compound & space group & case & method & remark & result \\
\hline
AgMgGe$_{22}$O$_{46}$ & P$\bar{1}$ & - & r2SCAN meta-GGA & - & average volume per atom 9.8 Å3/atom \\
CuV$_2$O$_6$ (copper metavanadate) & C2/c & - & r²SCAN+U & - & bulk modulus B$_0$ 67 GPa \\
Nb6O & P42/mnm & - & r2SCAN meta-GGA & - & modulus of elasticity in shear 59 GPa; Young modulus 162 GPa \\
Sr$_5$Sb$_2$As & Pnma & - & r²SCAN+rVV10 & the magnetic order is undecided & total magnetic moment per atom 0.12 μB per atom \\
RaHfTe$_3$ & Cmcm & - & r²SCAN+rVV10 & - & crystal density 7.59 g/cm3; decomposition energy ΔE$_d$ (compound minus competing phases) 38 meV per atom; cohesion energy 4.52 eV atom⁻¹ \\
Y$_4$InTe$_3$ & Pm$\bar{3}$m & - & r2SCAN meta-GGA & - & average volume per atom 29.6 Å3/atom \\
V$_3$CP & Cmcm & - & r2SCAN meta-GGA & - & average volume per atom 11.2 Å3/atom \\
LiPd$_2$Al & Fm$\bar{3}$m & (110) surface, sites: 2 & RPA, on RPBE's structures & - & adsorption energy of CO in the random phase approximation -0.73 eV \\
Zr10ON10 & P1 & - & r2SCAN meta-GGA & - & crystal elongation from the Wulff construction 1.03; flatness of the minimum-surface-energy crystal shape 1.04; largest {hkl} Wulff area fraction 31 %; ⟨γ⟩_Wulff 1.54 J m⁻²; formation energy of a 5 nm nanoparticle -1.829 eV atom⁻¹; ECS sphericity 0.84 \\
Cs$_3$Bi$_2$Ta$_3$O$_{12}$ & R$\bar{3}$m & - & r2SCAN meta-GGA & - & crystal density 6.28 g/cm3; decomposition energy ΔE$_d$ (compound minus competing phases) 50 meV per atom; cohesion energy 5.64 eV atom⁻¹ \\
PdCuSb$_2$ & P$\bar{3}$m1 & (10$\bar{1}$1) surface & r2SCAN meta-GGA & - & surface energy per unit area 0.72 J m⁻² \\
orthorhombic perovskite YGaO$_3$ & - & - & r2SCAN meta-GGA & - & formation energy per atom -3.00 eV atom⁻¹ \\